thermal ALD of Rh on Rh(111) from [RhCl(CO)2]2, then CH3CH(CH3)OH, doses: 10 Pa for 2 s then 100 Pa for 10 s, with 5 s purges by a mean-field microkinetic model on r2SCAN+rVV10//rev-vdW-DF2 (worse than guessing on published processes) (remark: this model missed its lab check; the model has no sink for the precursor's carbon, so any that stays limits growth; the slab's lower magnetic state isn't used; unlimited, CVD-like growth from an endless supply of gas; growth may be false, as it's under a layer whose volatility is assumed) -> net Rh GPC at 300 °C 0.41 atoms/nm²
thermal ALD of RhSi on Si-terminated MnP-type RhSi(011) (axes b < a < c) from Rh(Me-amd)(CO)2, then SiH4, then H2, doses: 10 Pa for 2 s then 100 Pa for 10 s then 100 Pa for 10 s, with 5 s purges, Me-amd: N,N'-dimethylacetamidinate by a mean-field microkinetic model on optB88-vdW//rev-vdW-DF2 (worse than guessing on published processes) (remark: this model missed its lab check; growth from the precursor alone may be false; the precursor already loosens a ligand as it lands; the model has no sink for the precursor's carbon, so any that stays limits growth; no growth of RhSi, with solid Si3N4 favoured; that may be false, as this functional puts deposition too far uphill; not yet steady) -> net Rh GPC at 100 °C 0.037 atoms/nm², net Si GPC at 100 °C 0.049 atoms/nm²